First-principles data

formula & space group & case & method & theoretical smallest direct gap [eV] \\
\hline
HgAlSCl & P3m1 & (11$\bar{2}$0) slab, 5.4 Å slab & PBEsol & 2.618 \\
BaMgS$_2$ & - & (001)-oriented slab, ≈9-Å-thick layer, indices in the ordered crystal's lattice basis & HSE06 & 3.174 \\